At the LDA on r2SCAN+rVV10 geometries level, (0001)-oriented wurtzite Al0.67Sc0.33N between short-circuited titanium-terminated TiN(111) electrodes (8 cation planes thick, ordered alloy with zigzag chains of the rarer cation, rock-salt TiN strained to fit the film, abrupt single-domain model, polarized from bottom to top, with one N vacancy in the outermost layer at the bottom interface, one per 55 Å², neutral cell) (remark: not checked against measurements; the electrode is strained by up to 5.6%) shows a vacancy formation energy (relative to N2 at 0 K, uncorrected) of 3.56 eV.

At the HSE06 on r2SCAN geometries level, an O atom (bonded to 3 In and 1 Zn; 3.40 Å from the defect) at an O vacancy holding two H (charge +2; as one H on metal and a hydroxyl; the missing O was bonded to 3 In; nearest metals In at 1.9 Å, In at 2.2 Å, In at 2.7 Å, In at 3.1 Å and In at 3.3 Å) in a-In-Zn-O (cation ratio In:Zn = 5:1) (remark: such values missed their lab check; a learned potential made the glass) shows a quadrupole coupling C_Q of ¹⁷O of -2.28 MHz.

At the ωB97X-D3(BJ) level, the gas-phase protolysis MoCp2Cl2 + N2H4 → Mo(NH2NH)Cp2Cl + HCl shows a transition-state entropy at 298 K and 1 bar (relative to the separated reactants, singlet path, step 1 of 2) of -180.5 J/(mol K) and a zero-point contribution to the transition-state enthalpy (relative to the separated reactants, singlet path, step 1 of 2) of 6.2 kJ/mol.

At the r2SCAN-D4/SMD//B3LYP-D4 level, the aqueous cleavage of the Si-H bond of Si(SiH3)(OH)2-H (a cluster model of silicon) by OH⁻ with N(CH3)4⁺ (3 further explicit waters, etchant at 1 mol/L, its parts already together, associative path) (remark: this method missed its lab check; the change with temperature is unreliable) shows a log10 of the Eyring rate per bond in s⁻¹ (80 °C, 1 mol/L of preassociated etchant) of 6.2.

At the r2SCAN on HSE06 geometries level, B on C's site next to Ge on Si's site in 4H-SiC (space group P63mc) (4H polytype, charge 0, spin 1/2, on the hexagonal site of Si and the quasi-cubic site of C, about C1 symmetry, nucleus: Si with 4 C at 1.88 to 1.89 Å, 4.81 Å from the atom with the most spin) shows a net spin on the atom (in its Voronoi cell) of 0.010 electrons.

According to HSE06 on r2SCAN geometries, an O atom (of a hydroxyl; neighbours Zn at 2.01 Å (which has 4 O), Zn at 2.09 Å (4 O), In at 2.24 Å (5 O); H at 0.988 Å; 0.99 Å from the defect) at two interstitial H from a split H2 (charge 0; as one H on metal and a hydroxyl; the metals nearest to either H are Zn at 1.6 Å, Zn at 2.4 Å, Zn at 2.5 Å, In at 2.6 Å and In at 2.7 Å) in amorphous In-Zn oxide (In:Zn = 1:5) (remark: such values missed their lab check; a learned potential made the glass; includes a lasting rearrangement of the glass) has a quadrupole coupling C_Q of ¹⁷O of -4.40 MHz and a field-gradient asymmetry η of 0.59.

According to ωB97X-D3(BJ), the protonolysis reaction Ta(CH3)2Cl2I(g) + HI(g) → Ta(CH3)Cl2I2(g) + CH4(g) has a reaction entropy at 298 K and 1 bar of -3.1 J/(mol K) and a zero-point contribution to the reaction enthalpy of 11.3 kJ/mol.

At the r2SCAN meta-GGA level, tetragonal TiO2 (111) (space group P4_2/mnm) (rutile structure, 15.3-Å-thick slab, (1×1) relaxation cell, corrugated cleavage with 0.24 Å interlock, both faces O-terminated, on one face the O atom 0.12 Å beneath the topmost atom) (remark: may depend on the slab's thickness; the clean faces are a reconstruction, which may need heat to form) shows an outward displacement from the bulk site of 0.22 Å, a lateral displacement from the bulk site of 0.71 Å, a Bader charge of -1.06 e and a shortest O-Ti distance of 1.759 Å.

According to GGA-PBEsol, the step edge parallel to [010] between (100) terraces of cubic W (space group Im-3m) (vicinal (901), 14.2 Å terraces, step height 1 ML, no reconstruction, avg. over W sites with CN = 13 for r_cut = 3.28 Å) has an outward displacement from the bulk site (normal to the vicinal surface) of 0.02 Å, a mean change in its bond lengths from the bulk of -0.7 % and a centre of its occupied d states (relative to the Fermi level) of -2.98 eV.

At the r2SCAN + harmonic transition-state theory level, a Si dangling bond (backed by two Si and one Ge, a centre of the Pb family) near the interface of SiO2 on Si0.75Ge0.25(001) strained to Si (0.9 Å into the Si0.75Ge0.25 from interface 1, total charge 0, reaction: Si-F + H2O → Si-OH + HF) (remark: one path at one site in one model; only H's modes are counted, with one too many at the saddle; no tunnelling; not checked against measurements) shows a kinetic isotope effect on the reverse rate, hydrogen over deuterium (at 125 °C) of 1.7 and a kinetic isotope effect on the reverse rate, hydrogen over deuterium (at 400 °C) of 1.4.

According to optB88-vdW//rev-vdW-DF2, the reaction RuCl2(CO)3* → RuCl(CO)3* + Cl* on Ru(0001) precovered with 9.8 H per nm² (1.02 nm² cell) (remark: the same calculation in rev-vdW-DF2 missed its lab check on clean surfaces' barriers) has an activation barrier from the adsorbed reactant of 0.09 eV, an energy of the transition state relative to the gas-phase reactant of -3.47 eV and an energy of the transition state less that on the clean surface, both relative to the gas of 1.24 eV.

According to r2SCAN on r2SCAN+rVV10 geometries, an N atom (bonded to 2 C and Hf, and to In of the surface; one of 2 alike) of intact adsorbed Hf(NMe2)4 on clean InP(110) (adsorbed at an areal density of 0.68/nm²) has a Bader charge of N (ground state) of -1.30 e, a Bader charge of N (with the core hole, counting its charge) of -1.22 e and an adsorbate's gain of Bader electrons with the core hole (which overstates the charge transfer) of 0.26.

At the GGA-PBEsol level, the band of the antisymmetric N-H stretch of NH2 bonded to Si (the lower in wavenumber of 2 such; one mode per cell) at the reacting site before the step N-H* + SiMe3(NMe2) → N-SiMe3* + HNMe2 on amorphous Si3N4 with surface NH2 (4.3 nm⁻²) and NH (4.3 nm⁻²) (1.2 nm² supercell) (remark: one small patch, and a learned potential made the glass) shows a mean length of the stretching bonds of 1.025 Å.

According to r2SCAN ΔSCF on HSE06 geometries, a Si atom (bonded to 4 O at 1.53 to 1.68 Å; 1.5 Å from the defect's centre; 4.0 Å into the amorphous SiO2 from the interface) at an O dangling bond (backed by one Si) (charge -1; 5.4 Å into the amorphous SiO2 from the interface) in a stack of (001)Si/SiO2 structure at 1.5% equibiaxial compressive strain (remark: atoms' shifts narrowly missed their lab check; one small model of the interface; the frozen core made Si's shifts 12% too large in test molecules) has a core-level Si 2p binding-energy shift (relative to the same atom without the defect) of -2.72 eV.

At the transition-state theory with Eckart tunneling on PW6B95-D3(BJ)//ωB97X-D3(BJ) level, the gas-phase oxidative addition IrCp + H2O → IrHCp(OH) (remark: the same calculation in ωB97M-V missed its lab check on rates; needs a change of spin, so may be far slower; another path, which needs no crossing of spins, may set the rate; overstated, as the saddle lies below the reactants; may be far slower at low pressure; strong spin-orbit coupling is left out) shows a log10 of the rate constant in cm³ molecule⁻¹ s⁻¹ (100 °C, singlet path, high-pressure limit) of -9.3, a log10 of the rate constant in cm³ molecule⁻¹ s⁻¹ (200 °C, singlet path, high-pressure limit) of -9.3, a log10 of the rate constant in cm³ molecule⁻¹ s⁻¹ (300 °C, singlet path, high-pressure limit) of -9.5 and a log10 of the rate constant in cm³ molecule⁻¹ s⁻¹ (400 °C, singlet path, high-pressure limit) of -10.0.

According to DD-r2SCAN, Mo_Al in α-Al2O3 (space group R-3c) (overall spin moment 2 μB when the defect charge is +1, 3 μB when it is 0) has a transition level above valence band (+1/0) of 4.23 eV and a transition level below conduction band (+1/0) of 5.92 eV.

According to B3LYP-D4/C-PCM, the second transition state in the aqueous oxidation of the Si-Si bond of Si(SiH3)3-SiH3 (a cluster model of silicon) by H2O2 with F⁻ (3 further explicit waters, etchant at 1 mol/L, its parts already together, multistep oxidation; at this point: 2 Si-O bonds form, O-O breaks and H transfer) has a Si-Si distance (bond to the leaving group) of 3.341 Å, a magnitude of the imaginary frequency of 497 cm-1, a Si-O distance (forming bond) of 2.682 Å and an angle between the forming bond and the bond to the leaving group of 73 degrees.

At the r2SCAN+rVV10 level, the reaction O-BH2* + O3 → O-BH(OOOH)* (oxidant's insertion; following O-H* + BH3 → O-BH2* + H2; the grafted B is bonded to one O of the surface) on hydroxylated α-cristobalite SiO2(101) with 4.9 single silanols per nm² (surface cell area 1.63 nm²) shows a length of the new B-O bond in the product of 1.38 Å and a length of the new H-O bond in the product of 0.98 Å.

At the PBEsol on r2SCAN+rVV10 geometries level, perovskite (SrTiO3)_8 containing 4 substitutional Ca at Sr positions (one SQS cell, (111) epitaxial film in-plane matched to SrRuO3, P1 symmetry, pseudocubic axes with a ≤ b ≤ c) (remark: not checked against measurements) shows a mean Born effective charge of Sr along a of 2.48 e, a mean Born effective charge of Sr along b of 2.54 e, a mean Born effective charge of Sr along c of 2.65 e, a mean Born effective charge of Ca along a of 2.58 e, a mean Born effective charge of Ca along b of 2.53 e and a mean Born effective charge of Ca along c of 2.49 e.

At the DD-RSH-CAM level, In_Al in cubic GaAl3P4 (space group P-43m) (atomically ordered alloy) shows a distance from the In atom to its nearest neighbour, P (charge 0) of 2.52 Å and a displacement of the In atom from the lattice site (charge 0) of 0.00 Å.

According to B2GP-PLYP-D3(BJ)//ωB97X-D3(BJ), the gas-phase dissociative ionization e⁻ + P(NHMe)3 → P(NHMe)2⁺ + NHMe + 2 e⁻ (remark: not checked against measurements) has a thermochemical threshold energy at 0 K of 8.70 eV.

According to PBEsol on HSE06 geometries, Fe_Ga in monoclinic Ga2O3 (charge -1, spin 2, on the Ga site with 6 O at a mean 2.00 Å, about Cs symmetry, nucleus: Ga with 6 O at 1.95 to 2.10 Å, 3.11 Å from the atom with the most spin, mean of 2 alike) has a quadrupole coupling eQVzz/h of ⁶⁹Ga of 12.8 MHz and a net spin on the atom (in its Voronoi cell) of 0.001 electrons.

At the r2SCAN molecular dynamics level, the recoil ejection of AlH from the surface of initially clean Al(111) surface with H at a coverage of 7.3 × 10¹⁴ cm⁻² (kick along the outward normal to the group AlH as a whole, which has 2 Al-Al and 3 Al-H bonds to the surface and whose Al lies 1.58 Å below the highest atom, 0.83 nm² cell at 0 K, one trajectory after a recoil of 3.967 eV, the departing fragment being the kicked atoms with any ligands that hung on them, less any that have broken away) (remark: the fragment may still share charge with the slab where its flight was stopped) shows a kinetic energy of the departing fragment along the normal (at 10.15 fs) of 3.24 eV, a kinetic energy of the departing fragment along the normal (at 21.87 fs) of 2.13 eV, a kinetic energy of the departing fragment along the normal (at 37.5 fs) of 1.23 eV, a kinetic energy of the departing fragment along the normal (at 55.28 fs) of 1.26 eV and a kinetic energy of the departing fragment along the normal (at 72.87 fs) of 0.66 eV.

According to HSE06 at r2SCAN's lattice, B on Ga's site next to Sc on Ga's site in wurtzite GaN (space group P63mc) (charge +1, Cs symmetry, local vibrational mode: the highest of 8, mainly a stretch of N-B) has a harmonic wavenumber of 1023 cm-1.